Computed values

1. 4H-SiC in P63mc, hexagonal, Cl_{C}-Mg_{Si} associate, 4H polytype, charge -1, on the C site with 4 Si at 1.88 to 1.90 Å and the Si site with 4 C at 1.88 to 1.89 Å, atom: Mg with 3 C at 2.02 to 2.03 Å and 1 Cl at 2.30 Å, part of the defect: PBEsol ΔSCF on r2SCAN geometries (remark: such values missed their lab check, which had only other elements; the frozen core may make Mg's shifts 10 to 20% too large) Mg 2p binding energy minus that of magnesium substituting for silicon in charge state -2 1.13 eV